NbRu₅NiAl₅ [I4̄m2, No. 119], neutral vacant Al site (site 1 of 3), 24-atom cell, chemical potentials of the pure elements by GGA-PBEsol → formation energy E_f 4.9 eV